formula, space group, functional, transverse wave speed c_T in a polycrystalline solid [km/s], θ_D from elastic constants [K]
TiRuIr2O8, Imm2, MACE-MPA-0 (machine-learned potential), 2.896, 437.1
Al2Sr4Ge2AsP, Pm, MACE-MPA-0 (machine-learned potential), 2.140, 230.0
Al2Ga4Ag6Se9S3, P1, PET-OMat-S+D3(BJ) (machine-learned potential), 1.760, 205.5
Ge4SnSiN8, R3m, SevenNet-0 (machine-learned potential), 4.328, 654.9